Compound & Space group & Functional & Electric field gradient (EFG) Vzz at cesium nuclei [×10²¹ V/m²] & ηQ(Cs) & Magnitude of the Cs quadrupole coupling constant [MHz] & Frequency of the uppermost Cs NQR line [MHz] \\
\hline
CsCd4As3 & R-3m & r²SCAN+rVV10 & -10.5 & 0.00 & 0.869 & 0.186 \\